Calculated properties

Al(acac)(CH3)2 adsorbed on Mo(110) (acac: acetylacetonate) was studied in r2SCAN+rVV10//rev-vdW-DF2 (remark: the same calculation in rev-vdW-DF2 missed its lab check; some starts fell apart, so it may be short-lived), where its adsorbate binding energy (negative = attractive) equals -3.40 eV and its energy of formation from Al(s), CH₄(g), H₂O(g) and H₂(g) equals 1.97 eV.

Within PBEsol, the band of the rock of CH3 bonded to N (mixed with the antisymmetric deformation of CH3 bonded to N; the highest in wavenumber of 3 such; one mode per cell) at the reacting site after the step SiMe3(NMe2) → SiMe3* + NMe2* on clean α-Al₂O₃(0001) surface (simulation cell of 1.4 nm²) (remark: such values missed their lab check in r2SCAN+rVV10; the product may have lower forms) is found to have a harmonic wavenumber of 1237 cm-1.

Within ωB97M-V//ωB97X-D3(BJ), the gas-phase ion-pair dissociation e⁻ + TiF₃Cl → TiF₃⁺ + Cl⁻ + e⁻ (remark: not checked against measurements) is found to have a reaction threshold energy from thermochemistry at 0 K of 9.78 eV.

Hf-substituted perovskite CaTiO₃ (7 Hf on Ti sites per 8 formula units) (single quasirandom configuration, fully relaxed at zero pressure) was studied in PBEsol (remark: not checked against measurements), where its total energy minus the combined energy of 0.125 CaTiO₃ and 0.875 CaHfO₃, each in the perovskite structure equals 34.5 meV per formula unit.